Simulation summary

A sheet of AlIn4GaTe3Se3 (-1.5% biaxial strain in its plane) was studied in DFT-r2SCAN, where its calculated bandgap equals 2.2 eV.